DFT results

According to r²SCAN, a slab model of the (10-10) surface of copper diselenide (thickness t ≈ 10 Å) has a DOS within ~0.2 eV of EF of 0.531 states/eV per atom.

According to r²SCAN, the (100) surface of LaGaAl3 (I4mm) (8.5 Å film) has a DOS within ~0.2 eV of EF of 0.429 states/eV per atom.

At the r²SCAN level, the (11-20) surface of Ba2PtGa (R3m) (6.7 Å film) shows a DOS within ~0.2 eV of EF of 1.069 states/eV per atom.

According to HISS, Sr3Cu4Al2 (C2/m) has a DOS within ~0.2 eV of EF of 0.391 states/eV per atom.

At the DFT-LDA level, the (100) surface of YScGa (P4/nmm) (8.5 Å film) shows a DOS within ~0.2 eV of EF of 1.421 states/eV per atom.

According to BEEF-vdW, a slab model of the (100) surface of BaAu2InSn (thickness ≈ 9 Å, Pt substituted for the outermost Au) (remark: doubtful) has a DOS within ~0.2 eV of EF of 0.656 states/eV per atom.

At the GGA-PBEsol level, Ta5Nb2Ni6(10-11) (R-3m, No. 166) (4.2 Å thin film) shows a DOS within ~0.2 eV of EF of 1.076 states/eV per atom.

At the r²SCAN level, Ta6Al7(10-11) (R-3m, No. 166) (13.1 Å thin film) shows a DOS within ~0.2 eV of EF of 0.601 states/eV per atom.